DFT results

According to r2SCAN, Pt3IrSi4 (Cm) has a DOS near E_F (about ±0.4 eV) of 0.214 states/eV per atom. At the r2SCAN level, substitutional boron on the carbon site in rhombohedral TiTaCN (#160) (sublattice concentration 1/7) shows a DOS near E_F (about ±0.4 eV) of 0.313 states/eV per atom.